Simulation summary

When K2OsCdH6 [P-3m1, No. 164] is calculated with r²SCAN, the principal EFG component Vzz at the Os site is 18.5 ×10²¹ V/m² and the quadrupole asymmetry parameter for osmium is 0.00.
When the 197Au Mössbauer parameters of Ca3Pd3Au [Cmcm, No. 63] is calculated with r²SCAN, the electric quadrupole splitting at the gold nucleus is 3.08 mm/s, the principal EFG component Vzz at the Au site is 28.3 ×10²¹ V/m² and the quadrupole asymmetry parameter for gold is 0.41.
When VNi14Rh [Amm2, No. 38] is calculated with r2SCAN with spin–orbit coupling, the m_orb(Rh) for M ∥ b is 0.027 Bohr magnetons and the Rh orbital magnetic moment (spin quantization axis along c) is 0.025 Bohr magnetons.
When the La_Ba defect in BaNb2O6 [Pbam, No. 55] (in the growth that favours it most) is calculated with r2SCAN with HSE06 band edges (remark: further charges may be stable), the defect formation energy E^f for a mid-gap Fermi level is -0.90 eV.
When La2IrSi [P2_1/m, No. 11] is calculated with r²SCAN, the principal EFG component Vzz at the Ir site is -44.2 ×10²¹ V/m², the quadrupole asymmetry parameter for iridium is 0.49, the magnitude of CQ(Ir) is 871 MHz and the max. NQR freq. (Ir) is 453 MHz.
We ran r2SCAN with HSE06 band edges on the Ba_Sc defect in Ba2ScO3F [I4mm, No. 107] (in the growth that favours it most) (remark: further charges may be stable) and found that its charge-state 0 formation energy (EF at the VB maximum) is 3.23 eV and its charge-state -1 formation energy (EF at the VB maximum) is 4.59 eV.
We ran r2SCAN with spin–orbit coupling on MgMnSe2 [R3m] and found that its m_orb(Mn) for M ∥ b is 0.013 Bohr magnetons and its orbital moment μL of Mn for spins parallel to [1 0.50 0.46] is 0.012 Bohr magnetons.
We ran r²SCAN on ScHfZrRh [P4mm, No. 99] and found that its average Bader charge of Zr is -0.12 e.
When Sc2Ru3Ir [P63/mmc] is calculated with r²SCAN, the magnitude of CQ(Ru) is 18.2 MHz, the max. NQR freq. (Ru) is 5.33 MHz, the principal EFG component Vzz at the Ir site is -16.0 ×10²¹ V/m², the quadrupole asymmetry parameter for iridium is 0.00, the magnitude of CQ(Ir) is 316 MHz and the max. NQR freq. (Ir) is 158 MHz.
We ran r²SCAN on Ba2Cu [C2/m, No. 12] and found that its principal EFG component Vzz at the Cu site is -3.37 ×10²¹ V/m², its quadrupole asymmetry parameter for copper is 0.21, its magnitude of CQ(Cu) is 17.9 MHz and its max. NQR freq. (Cu) is 9.04 MHz.
We ran r2SCAN with spin–orbit coupling on Y2TiCo16 [R3m, No. 160] and found that its anisotropy constant K is 0.51 MJ/m³, its magnetic anisotropy ΔE is 0.049 meV per magnetic atom, its magnetic anisotropy field HK is 1.1 T, its magnetic hardness parameter κ is 0.66 and its theoretical maximum energy product is 294 kJ/m³.
When CrTi2O5 [P-1, No. 2] is calculated with r²SCAN, the paramagnetic Curie–Weiss temperature is -17 K.
When ZrRu2IrB [P4/mmm] is calculated with r²SCAN, the magnitude of CQ(Ru) is 57.8 MHz, the max. NQR freq. (Ru) is 15.7 MHz, the principal EFG component Vzz at the Ir site is -17.2 ×10²¹ V/m², the quadrupole asymmetry parameter for iridium is 0.00, the magnitude of CQ(Ir) is 339 MHz and the max. NQR freq. (Ir) is 169 MHz.
We ran r²SCAN on a neutral Mn vacancy in ZnMn2S4 [Fd-3m] (Mn-rich) (remark: ends as Zn on Mn's site beside a vacancy of Zn) and found that its ΔM_tot is -7 Bohr magnetons.
We ran r2SCAN+U on Ba2CaPuO6 [C2/m, No. 12] and found that its theoretical Eg (with SOC) is 2.01 eV.
We ran r2SCAN with spin–orbit coupling on Sr2Bi2O2Te3 [C2/m, No. 12] (remark: The undoped crystal's own electrons and holes change the coefficient by 10 μV/K or more up to 10¹⁹ per cm³ at 900 K, and the second set's often at heavier doping and lower temperature too. Those values hang on the gap, and on giving electrons and holes the same relaxation time. r2SCAN usually makes a gap too narrow. HSE06 gives these bands a gap of 0.84 eV) and found that its undoped thermopower at 600 K with ∇T along the direction of best electrical conduction is -19 μV/K and its undoped thermopower at 900 K with ∇T along the direction of best electrical conduction is 19 μV/K.
We ran r2SCAN+rVV10 on K2Hg2CdSe4 [C2/m, No. 12] and found that its magnitude of CQ(Hg) is 243 MHz and its max. NQR freq. (Hg) is 126 MHz.
When C2/m ZnV2O6(001) on P3221 SiO2(01-11) is calculated with r2SCAN+rVV10, the work of separation W_sep is 1.94 J/m² and the interface dipole (ID) is -0.72 eV.
When the N_i defect in ordered In0.5Ga0.5N [I-42d, No. 122] is calculated with r2SCAN with HSE06 band edges (remark: further charges may be stable), the trap level Et − Ev (+3/+2) is 0.16 eV.
When Co2Rh [C2/m] is calculated with r2SCAN with spin–orbit coupling, the orbital moment μL of Rh for spins parallel to [1 0 0.73] is 0.065 Bohr magnetons and the orbital moment μL of Rh for spins parallel to [−0.13 0 1] is 0.061 Bohr magnetons.
We ran r2SCAN+rVV10 with HSE06 band edges on the Cd_i defect in ordered Cd0.75Zn0.25Se [P-43m, No. 215] (in the growth that favours it most) (remark: further charges may be stable) and found that its charge-state +2 formation energy (EF at the VB maximum) is -1.12 eV and its charge-state +1 formation energy (EF at the VB maximum) is 0.51 eV.
When the random-alloy phase of SnSeTe (90% Te) [Pnma, No. 62] is calculated with HSE06, the theoretical energy gap is 0.59 eV.
When CuCdAlS3 [Cm] is calculated with r²SCAN, the root-mean-square displacement of Cu along one axis at 0 K is 0.055 Å, the root-mean-square displacement of Cd along one axis at 0 K is 0.045 Å, the root-mean-square displacement of Al along one axis at 0 K is 0.052 Å and the root-mean-square displacement of S along one axis at 0 K is 0.051 Å.
When CrCo2Zn [P4/mmm, No. 123] is calculated with r2SCAN with spin–orbit coupling, the anisotropy constant K is 0.21 MJ/m³ and the magnetic anisotropy ΔE is 0.021 meV per magnetic atom.